Calculated properties

When a (110) slab of yttrium copper telluride Y5CuTe4 in I4/m, #87 (20.1 Å film) is calculated with HSE06 hybrid DFT, the WF is 3.44 eV.
When W4S4TeSe3 in Cm is calculated with PET-MAD-S 1.6+D3(BJ) (machine-learned potential), the Voigt–Reuss–Hill shear modulus is 37.11 GPa, the Hill Young's modulus EH is 91.49 GPa, the highest zone-center phonon frequency of the computed cell is 421.7 cm-1, the mixing energy relative to WSSe and WSTe in the P-6m2 structure is 1.006 meV per atom and the VRH Poisson's ratio is 0.233.
We ran BEEF-vdW on a (11-20) slab of magnesium yttrium copper germanide Mg2YCu2Ge2 in R-3m, #166 (10.5 Å film) (remark: doubtful: it includes the strain energy of another functional's geometry) and found that its surface energy σ is 1.03 J m-2.
When the niobium molybdenum arsenide Nb3MoAs6 in Cm, #8 is calculated with r2SCAN meta-GGA, the D(E) averaged from about 0.4 eV below to about 0.4 eV above EF is 0.428 states/eV per atom and the mixing energy relative to Mo2As3 and Nb2As3 in the C2/m structure is -8.827 meV per atom.